Calculated properties

According to GFN1-xTB (tight binding), ordered Sn$_{0.5}$Si$_{1.5}$GeC in Cm, monoclinic has a bulk modulus K of 112 GPa.

According to GGA-PBEsol, WMo3 in P2/m has a bulk modulus K of 291 GPa.

At the r²SCAN level, ordered Cd$_{0.125}$Mg$_{0.875}$ in P$\bar{6}$m2, hexagonal shows a bulk modulus K of 42 GPa.

At the RPBE+D3 level, As in Pm-3m shows a bulk modulus K of 86 GPa. Experiment gives As (R-3m) a bulk modulus of 59 GPa.

At the PET-OMAD-S (machine-learned potential) level, Li6ZnS4 in P63mc shows a bulk modulus K of 40 GPa.

At the PBE+D3(BJ) level, SnCuO$_2$ in P4mm, tetragonal (remark: doubtful: it relaxed to a cell whose proportions differ from the given one's by over 8%) shows a bulk modulus K of 38 GPa.

According to PW91, ordered GeS$_{0.5}$Se$_{0.5}$ in P4/mmm, tetragonal has a bulk modulus K of 59 GPa.

At the MACE-MPA-0 (machine-learned potential) level, SrGa3 in Pm-3m shows a bulk modulus K of 34 GPa.

At the PET-MAD-S 1.6 (machine-learned potential) level, BaSrNBr in R3m shows a bulk modulus K of 43 GPa.

At the MACE-MPA-0 (machine-learned potential) level, Fe$_2$PtNi$_9$ in P4/mmm, tetragonal shows a bulk modulus K of 212 GPa.

At the GGA-PBE level, CaMn2PAs in P3m1 shows a bulk modulus K of 60 GPa.

According to WC, Sn$_2$Mg$_3$As$_2$O$_2$ in I4/mmm, tetragonal has a bulk modulus K of 67 GPa.

At the MACE-MPA-0 (machine-learned potential) level, B$_2$NP in P3m1, trigonal shows a bulk modulus K of 187 GPa.

At the LDA level, indium monophosphide in P6$_3$/mmc, hexagonal shows a bulk modulus K of 85 GPa. As measured, InP (zincblende, F-43m) has a bulk modulus of 71.1 GPa (ultrasonic).

At the PET-MAD-S 1.6 (machine-learned potential) level, YSc2InN4 in I-4m2 shows a bulk modulus K of 183 GPa.

At the EAM (force field) level, Fe$_8$Co$_7$Pd in P4/mmm, tetragonal shows a bulk modulus K of 184 GPa.